First-principles data

| crystal | symmetry | theory | result | experiment |
|---|---|---|---|---|
| SbSeBr (antimony selenide bromide) | P321 | r²SCAN+D4 | calculated density 4.88 g cm⁻³; formation energy with respect to competing phases 58 meV per atom | SbSeBr (Pnma): density 5.57 g/cm³ (298 K, X-ray) |
| NaTbMgHf₂B₅ | P3̄m1 | r²SCAN+rVV10 | calculated density 7.19 g cm⁻³; formation energy with respect to competing phases 44 meV per atom; total density of states (TDOS) at EF 0.25 per eV per atom | - |
| ReTcO₆ | Fm3̄m | r²SCAN | calculated density 6.03 g cm⁻³; formation energy with respect to competing phases 4 meV per atom; crystal binding energy relative to isolated atoms 5.47 eV per atom; total density of states (TDOS) at EF 0.24 per eV per atom | - |
| OsMoN₄H₂ | Pm | r²SCAN+rVV10 | calculated density 7.97 g cm⁻³; crystal binding energy relative to isolated atoms 4.93 eV per atom; total density of states (TDOS) at EF 0.077 per eV per atom | - |
| KHf₂Sb₂O | P4/mbm | r²SCAN | calculated density 6.94 g cm⁻³; formation energy with respect to competing phases 41 meV per atom; crystal binding energy relative to isolated atoms 4.96 eV per atom; total density of states (TDOS) at EF 0.42 per eV per atom | - |
| BaNi₃Co₂O₁₀ | Cmcm | r²SCAN+U+rVV10 | calculated density 4.73 g cm⁻³; formation energy with respect to competing phases 48 meV per atom | - |
| Ba₂Ag₂ThTe₅ | C2/m | r²SCAN+rVV10 | calculated density 6.65 g cm⁻³; formation energy with respect to competing phases -13 meV per atom; crystal binding energy relative to isolated atoms 4.27 eV per atom | - |
| KZr₆Se₈ | P3̄ | r²SCAN | calculated density 5.72 g cm⁻³; formation energy with respect to competing phases 37 meV per atom; crystal binding energy relative to isolated atoms 5.24 eV per atom; total density of states (TDOS) at EF 0.50 per eV per atom | - |